## monoclinic Y2W2O7 (C2/m)
r²SCAN+U results
average self-force constant of Y: 189 N/m
average self-force constant of W: 442 N/m
average self-force constant of O: 207 N/m

## orthorhombic CaYCuSe3 (Cmcm)
HSE06+SOC results
intrinsic σ/τ along the a axis at 900 K: 0.00013 ×10¹⁸ per Ω m s
σ_b/τ (undoped, 900 K): 4.9e-05 ×10¹⁸ per Ω m s
intrinsic σ/τ along c at 900 K: 8.1e-05 ×10¹⁸ per Ω m s

## Cu3VSe2S2 (Cmm2), holes
HSE06+SOC results
Seebeck coefficient at room temperature and a carrier concentration of 1e+18 cm⁻³: 455 μV K⁻¹
Seebeck coefficient at room temperature and a carrier concentration of 1e+19 cm⁻³: 266 μV K⁻¹
Seebeck coefficient at room temperature and a carrier concentration of 1e+20 cm⁻³: 141 μV K⁻¹
Seebeck coefficient at room temperature and a carrier concentration of 1e+21 cm⁻³: 69 μV K⁻¹

## RbTbS2 (R-3m), at 600 K
r²SCAN+rVV10 results
frequency at which the normalised accumulated lattice thermal conductivity reaches 50%: 55 cm⁻¹
frequency at which the normalised accumulated lattice thermal conductivity reaches 90%: 106 cm⁻¹

## monoclinic Ba2CaIn2As4 (C2/m), positive charge carriers (holes)
HSE06+SOC results
Seebeck coefficient at 600 K and a carrier concentration of 1e+18 cm⁻³: 643 μV K⁻¹
Seebeck coefficient at 600 K and a carrier concentration of 1e+19 cm⁻³: 452 μV K⁻¹
Seebeck coefficient at 600 K and a carrier concentration of 1e+20 cm⁻³: 256 μV K⁻¹
Seebeck coefficient at 600 K and a carrier concentration of 1e+21 cm⁻³: 81 μV K⁻¹

## orthorhombic Cu3NbTe2Se2 (Cmm2)
r²SCAN+rVV10 results
root-mean-square displacement of copper atoms along a at 298 K: 0.114 Å
u_rms(Cu) along b at 298 K: 0.119 Å
Cu c-axis RMS displacement at 298 K: 0.117 Å
root-mean-square displacement of niobium atoms along a at 298 K: 0.079 Å
u_rms(Nb) along b at 298 K: 0.083 Å
Nb c-axis RMS displacement at 298 K: 0.082 Å

## rhombohedral TlScSe2 (R-3m)
r²SCAN+rVV10 results
remark: without LO-TO splitting
highest-frequency Γ mode without LO–TO splitting: 271 cm⁻¹

## half-Heusler DyNiBi
r²SCAN+SOC results
remark: The undoped crystal's own electrons and holes change the coefficient by 10 μV/K or more up to 10¹⁸ per cm³ at 300 K, up to 10¹⁹ at 600 K and up to 10²⁰ at 900 K, and the second set's often at heavier doping and lower temperature too. Those values, of which some even have their sign reversed, hang on the gap, and on giving electrons and holes the same relaxation time. In the DFT code and without spin-orbit coupling, HSE06 gives these bands a gap of 0.31 eV
Seebeck coefficient at zero doping and T = 300 K: 63 μV K⁻¹
Seebeck coefficient at zero doping and T = 600 K: 3 μV K⁻¹
Seebeck coefficient at zero doping and T = 900 K: -17 μV K⁻¹